Crystal  System  Theory  Remark  Thermochemical threshold E_th(0 K) [eV]
dissociative ionization of gaseous SbH2I into SbH2 + I⁺ + 2 e⁻ by electron impact  -  B2GP-PLYP-D3(BJ)//ωB97X-D3(BJ)  not checked against measurements  12.38
the gas-phase ion-pair formation e⁻ + tBu-dad → (CH3)3CNCHCNC(CH3)3⁺ + H⁻ + e⁻  parent molecule: 1,4-di-tert-butyl-1,4-diazabutadiene  r2SCAN-D4//ωB97X-D3(BJ)  not checked against measurements  8.85
gas-phase dissociative ionization e⁻ + In(CH2tBu)Cl2 → InCl2⁺ + CH2tBu + 2 e⁻  -  B2GP-PLYP-D3(BJ)//ωB97X-D3(BJ)  not checked against measurements  10.79
gas-phase dissociative electron attachment e⁻ + InMe2F → InMeF⁻ + CH3  -  r2SCAN-D4//ωB97X-D3(BJ)  not checked against measurements  0.58
CoO⁺ + O + 2e⁻ channel in electron ionization of gaseous CoO2  -  r2SCAN-D4//ωB97X-D3(BJ)  not checked against measurements; a ground state's spin is unsure  12.52
gas-phase dissociative electron attachment e⁻ + EtNH2 → C2H5 + NH2⁻  parent molecule: ethylamine  r2SCAN-D4//ωB97X-D3(BJ)  not checked against measurements  2.70
gas-phase EI fragmentation pathway CF3COOH + e⁻ → [CF3]⁺ + HOCO + 2e⁻  parent molecule: trifluoroacetic acid  r2SCAN-D4//ωB97X-D3(BJ)  -  12.70
gas-phase EI fragmentation pathway PO(OH) + e⁻ → [PO]⁺ + OH + 2e⁻  -  r2SCAN-D4//ωB97X-D3(BJ)  not checked against measurements  13.26